HSE06 run on Ga4HgSb4Te [R3m, #160] finished: computed band gap Eg = 0.56 eV